Calculations on Zr4S2Se5Te in P3m1 with HSE06+D3(BJ) yield a calculated band gap of 0.00 eV. With DFT (r2SCAN), we obtain for SnTiH6 in Fm-3m a calculated band gap of 0.00 eV. Calculations on In4C3 in R-3m (under uniaxial strain of +3% in the [11-20] direction) with DFT (r2SCAN) yield a calculated band gap of 0.00 eV. Calculations on MnPt3Ni4 in P4/mmm (biaxial ε_∥ = +1%, (001) plane) with hybrid DFT (HSE06) (remark: not the ground state) yield a calculated band gap of 0.00 eV. Calculations on C4H5NO4S in P-1 (biaxial ε_∥ = +3%, (001) plane) with HSE06+D3 yield a calculated band gap of 5.04 eV. With evGW0@r²SCAN, we obtain for MgCd4Se5 in I-4 a calculated band gap of 2.15 eV. With hybrid DFT (HSE06), we obtain for TiVCu in Cmmm a calculated band gap of 0.00 eV. Calculations on Sn4Te3SeH4I4 in R3m with r²SCAN+rVV10 yield a calculated band gap of 0.27 eV. Calculations on HfMo3Se2Te6 in P3m1 (+2.4% [0001] uniaxial strain, lateral dimensions fixed) with hybrid DFT (HSE06) yield a calculated band gap of 0.00 eV. Calculations on Bi2RuTiO6 in C2/m with TPSS yield a calculated band gap of 0.00 eV. Calculations on SrAg2Se2 in C2/c with hybrid DFT (HSE06) yield a calculated band gap of 1.30 eV. With DFT (LDA), we obtain for Y3Ta2N5O2 in I4/mmm (at 10 GPa) a calculated band gap of 0.21 eV. With HSE06+D3, we obtain for C8H16N2O8S2 in P-1 (-1.5% [001] uniaxial strain, lateral dimensions fixed) a calculated band gap of 4.74 eV. With GW (G₀W₀@r²SCAN), we obtain for Mn2Cl2BrI in R3m a calculated band gap of 3.92 eV. Calculations on RuCu3Al5 in I-4m2 (under uniaxial strain of -1.2% in the [100] direction) with PBEsol+DMFT yield a calculated band gap of 0.00 eV. Calculations on SrLa3Mg4 in P4/mmm with v2-sregTM yield a calculated band gap of 0.00 eV. With GW (G₀W₀@r²SCAN), we obtain for PbBi2S4 in R-3m (biaxial ε_∥ = -2%, (0001) plane) a calculated band gap of 1.31 eV. Calculations on Ta2MnPt9 in P4/mmm with hybrid DFT (HSE06) yield a calculated band gap of 0.00 eV. Calculations on TaMoCo5Pt in P1 with DFT-PBEsol yield a calculated band gap of 0.00 eV. Calculations on Cs2PdF3Br in Amm2 (biaxial ε_∥ = -0.75%, (001) plane) with TASK yield a calculated band gap of 2.30 eV. Calculations on CsCN5O2 in Cc with HSE03 yield a calculated band gap of 4.19 eV. Calculations on Ta3W2Al6 in Cmmm with optB88-vdW yield a calculated band gap of 0.00 eV. Calculations on ZrTiSi4 in P-1 (+3% shear strain between [100] and [010]) with DFT-PBEsol yield a calculated band gap of 0.00 eV. Calculations on GaIn2N3 in Amm2 with hybrid DFT (HSE06) yield a calculated band gap of 0.94 eV.